First-principles data

According to HSE06 ΔSCF on r²SCAN+rVV10 geometries, an O atom (bonded to C and Si, and to Hf of the surface) of intact adsorbed Si(OEt)4 on bare monoclinic HfO2(001) (coverage 0.95 per nm²) (remark: not checked against measurements; the surface is metastable, as it has a lower form; partly dissociated, with a bond stretched by over 18%; at best metastable, as a reacted form is lower) has a ΔE_B(O 1s) relative to O bound to C and Si in gaseous Si(OC₂H₅)₄ of 0.45 eV.